Simulation summary

Sc_Al–V_N pair at the 180° (21-30) DW in wurtzite-phase AlN, an IDB* with a kink every 2½ cells, whose step moves those kinks, charge +1, defect at (0.333, 0.667, 0) and (-0.333, 0.333, 0) of the non-polar parent's cell, one defect per 123 Å² of wall | HSE06 on r²SCAN+rVV10 geometries (remark: not checked against measurements) | barrier for the same area of wall without the defect 1.497 eV
Fe_Ti–V_O at the 180° (100) DW in t-BaTiO3, with a and b clamped to SrTiO3, charge +1, defect at (0.5, 0.5, 0.5) and (0.5, 0, 0.5) of the non-polar parent's cell, one defect per 65 Å² of wall, wall moving held flat | r²SCAN+rVV10 (remark: not checked against measurements; sensitive to the k-mesh) | barrier for the same area of wall without the defect 0.296 eV
La in place of Hf at the 180° domain wall on (010) in polar orthorhombic (Pca21) HfO2, with the tetragonal pattern reversed and the polar layers in register, which is locally Pbca, at +1% biaxial strain across the polar axis, charge -1, defect at (0, 0, 0) of the non-polar parent's cell, one defect per 53 Å² of wall, wall moving with oxygen crossing the cation plane | r²SCAN+rVV10 (remark: not checked against measurements) | barrier for the same area of wall without the defect 0.860 eV